First-principles data

## amorphous In-Zn mixed oxide with a molar In-to-Zn ratio of 2:1, Zn atom (bonded to 5 O; 2.50 Å from the defect) at interstitial H (charge -1; as a hydroxyl; nearest metals Zn at 2.3 Å, Zn at 2.5 Å, In at 2.7 Å, In at 2.9 Å and In at 2.9 Å)
HSE06 on r²SCAN geometries results
remark: such values missed their lab check; a learned potential made the glass; it may ionize in a larger cell; metals trap two of the electrons, and in HSE06 such forms are almost never as stable as charge +1; includes a lasting rearrangement of the glass
zinc-67 quadrupolar coupling C_Q: 16.1 MHz